First-principles data

compound  space group  theory  remark  result
Ga3AlP2N2  No. 38  TASK  doubtful  hole conductivity effective mass (directional harmonic mean) 0.326 m_0
Cs3RbH4Se4  No. 1  GGA-PBEsol  -  hole conductivity effective mass (directional harmonic mean) 0.849 m_0; maximum phonon frequency at Γ (simulation cell) 2287 cm⁻¹; mixing energy relative to CsHSe and RbHSe in the P-1 structure 2.958 meV per atom
gadolinium gallium oxide Gd3GaO6  No. 146  AM05+U+SOC  doubtful  hole conductivity effective mass (directional harmonic mean) 2.185 m_0
B5PAsSb3  No. 160  r2SCAN+rVV10  -  hole conductivity effective mass (directional harmonic mean) 0.218 m_0
magnesium cadmium zinc selenide MgCd2Zn2Se5  No. 119  LDA  -  hole conductivity effective mass (directional harmonic mean) 0.220 m_0
Ca4As2HI  R-3m  r²SCAN  -  hole conductivity effective mass (directional harmonic mean) 0.982 m_0
calcium zinc tungsten oxide Ca2ZnWO6  No. 87  WC  -  hole conductivity effective mass (directional harmonic mean) 0.732 m_0
Sr2Li2MgO2Se2  I4/mmm  GGA-PBEsol  -  hole conductivity effective mass (directional harmonic mean) 0.612 m_0; isotropic shear modulus μ (Hill approximation) 47.19 GPa; VRH Young's modulus 112.7 GPa; C11 145.0 GPa; C12 48.70 GPa
AgCuGa2SeSTe2  P1  BEEF-vdW  doubtful: the gap is so narrow that the bands may be inverted  hole conductivity effective mass (directional harmonic mean) 0.127 m_0
SrGa2Se2Te2  No. 66  LDA  -  hole conductivity effective mass (directional harmonic mean) 0.561 m_0
cesium potassium gold phosphide CsKAuP  No. 40  r²SCAN  doubtful: two programs disagree under PBEsol  hole conductivity effective mass (directional harmonic mean) 2.915 m_0
Be3Zn2O5  R3m  r2SCAN+rVV10  -  hole conductivity effective mass (directional harmonic mean) 1.450 m_0
sodium lithium vanadium oxide NaLi2VO4  No. 121  r²SCAN  -  hole conductivity effective mass (directional harmonic mean) 3.360 m_0
LuScGe2O7  No. 5  optB88-vdW  -  hole conductivity effective mass (directional harmonic mean) 2.568 m_0
ordered Sc0.2Ga0.8N  No. 119  r²SCAN  -  hole conductivity effective mass (directional harmonic mean) 0.737 m_0
K4TeSe  P4/mmm  LDA (VWN)  doubtful  hole conductivity effective mass (directional harmonic mean) 2.280 m_0
thallium cadmium bismuth chloride TlCdBiCl6  No. 149  r²SCAN  -  hole conductivity effective mass (directional harmonic mean) 1.952 m_0
magnesium gold selenide MgAu2Se4  No. 88  optPBE-vdW  doubtful: the gap is so narrow that the bands may be inverted  hole conductivity effective mass (directional harmonic mean) 0.853 m_0
potassium lithium tungsten oxide KLiWO4  No. 82  LDA  doubtful  hole conductivity effective mass (directional harmonic mean) 6.497 m_0
lithium calcium arsenide LiCaAs  No. 129  WC  doubtful  hole conductivity effective mass (directional harmonic mean) 1.179 m_0
Mg2SnGeS6  No. 146  MS2  -  hole conductivity effective mass (directional harmonic mean) 0.780 m_0
strontium aluminum tantalum oxide Sr2AlTaO6  No. 87  r²SCAN  doubtful  hole conductivity effective mass (directional harmonic mean) 1.157 m_0
Li2BaCaSbAs  No. 12  r²SCAN  -  hole conductivity effective mass (directional harmonic mean) 0.221 m_0; maximum phonon frequency at Γ (simulation cell) 397.1 cm⁻¹; mixing energy relative to Li2BaCaAs2 and Li2BaCaSb2 in the P-3m1 structure 15.07 meV per atom
PbHgBr2I2  C2/m  LDA  doubtful  hole conductivity effective mass (directional harmonic mean) 0.534 m_0
gold chromium oxide AuCrO2  No. 63  GGA-PBEsol  doubtful  hole conductivity effective mass (directional harmonic mean) 1.435 m_0
sodium lithium strontium telluride NaLi3Sr2Te4  No. 8  HLE17  -  hole conductivity effective mass (directional harmonic mean) 0.646 m_0
calcium lutetium oxide CaLu2O4  No. 227  GGA-PBEsol  doubtful  hole conductivity effective mass (directional harmonic mean) 1.668 m_0
barium scandium tungsten oxide Ba3Sc2WO9  No. 164  r2SCAN+D3(BJ)  -  hole conductivity effective mass (directional harmonic mean) 1.217 m_0
calcium lutetium lithium sulfide CaLuLiS3  No. 12  r²SCAN  -  hole conductivity effective mass (directional harmonic mean) 0.631 m_0
Ca3GeS4  No. 25  mBJ  -  hole conductivity effective mass (directional harmonic mean) 0.543 m_0
Ag4Cd2Si2SeS7  No. 6  AM05  -  hole conductivity effective mass (directional harmonic mean) 0.724 m_0
KRb3Cl4F4  No. 38  WC  doubtful  hole conductivity effective mass (directional harmonic mean) 3.484 m_0